formula & symmetry & case & method & remark & result \\
\hline
NiCdCs2F6 & Fm-3m & Cd-site Ga (Ga(Cd)), 1 in 4 & PBEsol+DMFT & not the ground state & max. long-lived d moment (PM state) 1.947 Bohr magnetons; largest instantaneous d-shell magnetic moment 1.960 Bohr magnetons \\
GaIn3Se4 & Cm & 2D slab, 2 layers & r2SCAN+rVV10 & - & electron effective mass 0.17 m_0 \\
Al9Co2Y3 & Immm & neutral Al-site vacancy (V(Al)) (10-fold site), 28-atom cell, from the pure elements & HSE06 & doubtful: it includes the strain energy of another functional's geometry & energy of formation 1.91 eV \\
monoclinic dibarium titanate & - & Ti-site Si (Si(Ti)), 1 in 4 & HSE06 & - & substitution energy 0.43 eV \\
(001) KGeTe3 surface & P-1 & 13.0 Å film & LDA & doubtful: it includes the strain energy of another functional's geometry & surface energy σ 0.27 J/m^2 \\
Nb3Te4 & P63/m & Bi substituting for Nb, 1 in 12 & PBEsol & - & substitution energy 2.53 eV \\
Au2Cu3 & I4/mmm & (110) surface, 8.6 Å film & r2SCAN & - & avg. NN distance rNN 2.570 Å; geometric slab thickness excluding atomic radii 6.644 Å; minimum interatomic distance 2.466 Å \\
AlRu2Sc8 & Cm & Sc-site W (W(Sc)) (5-fold site), 1 in 24 & PET-OMat-S (machine-learned potential) & - & substitution energy 1.74 eV \\